Simulation summary

Task: estimate the r2SCAN meta-GGA result for ordered ScAgTiSe2.5S1.5 (Cm).
Answer: ΔE_mix vs. Imma ScAgTiS4 and Imma ScAgTiSe4 10.82 meV atom⁻¹